Formula & System & Functional & Remark & Fermi level, counted upwards from the conduction band minimum, at which the ion takes two electrons and parts into a neutral O vacancy and a distant ion (charge +1) [eV] \\
\hline
F on O's site in amorphous InGaZnO4 of low density (4.75 g/cm³) & at an O site originally bonded to Ga at 1.86 Å, Ga at 1.89 Å, In at 2.23 Å & HISS & a learned potential made the glass; not checked against measurements; one site in one model & 0.18 \\